Computed values

* amorphous Ga-Zn oxide (Ga:Zn = 2:1), H atom (neighbours Ga at 1.57 Å (which has 4 O); nearest O at 2.52 and 2.59 Å) at interstitial H (charge -1; as H on metal; nearest metals Ga at 1.6 Å, Ga at 2.5 Å, Ga at 2.9 Å, Ga at 3.0 Å and Ga at 3.2 Å): r2SCAN meta-GGA (remark: such values missed their lab check, which had only other elements; a learned potential made the glass; usually not the lowest form at this charge) quadrupole coupling C_Q of ²H 0.068 MHz, field-gradient asymmetry η 0.15
* amorphous In-Ga-Zn oxide (In:Ga:Zn = 5:1:3), H atom (neighbours In at 1.80 Å (which has 4 O), In at 1.99 Å (5 O); nearest O at 2.65 and 2.69 Å) at an O vacancy holding two H (charge 0; as two H on metals; the missing O was bonded to 2 In, 1 Ga and 1 Zn; nearest metals Zn at 2.1 Å, Ga at 2.1 Å, In at 2.2 Å, In at 2.3 Å and In at 3.4 Å): r2SCAN meta-GGA (remark: such values missed their lab check, which had only other elements; a learned potential made the glass) quadrupole coupling C_Q of ²H 0.075 MHz, field-gradient asymmetry η 0.07
* amorphous InGaO_x (In/Ga = 1/2), H atom (neighbours Ga at 1.68 Å (which has 4 O), Ga at 1.72 Å (4 O); nearest O at 2.47 and 2.51 Å) at an O vacancy with one H 3.6 Å away (charge -1; as H on metal; the missing O was bonded to 1 In and 2 Ga; the metals nearest to the vacant site are In at 1.5 Å, Ga at 1.7 Å, In at 2.5 Å, Ga at 3.0 Å and Ga at 3.3 Å): r2SCAN meta-GGA (remark: such values missed their lab check, which had only other elements; a learned potential made the glass; metals trap two of the electrons, and in HSE06 such forms are almost never as stable as charge +1) quadrupole coupling C_Q of ²H 0.088 MHz, field-gradient asymmetry η 0.18
* amorphous InZnO_x (In/Zn = 2/1), H atom (of a hydroxyl; nearest O at 0.969 and 2.39 Å; its O has Zn at 2.00 Å (which has 4 O), In at 2.32 Å (6 O), In at 2.46 Å (6 O); H at 2.18 Å) at an O vacancy holding two H (charge +2; as one H on metal and a hydroxyl; the missing O was bonded to 1 In and 2 Zn; nearest metals Zn at 1.7 Å, In at 2.1 Å, Zn at 2.5 Å, In at 3.4 Å and In at 3.5 Å): HSE06 on r2SCAN geometries (remark: such values missed their lab check, which had only other elements; a learned potential made the glass) quadrupole coupling C_Q of ²H 0.295 MHz, field-gradient asymmetry η 0.03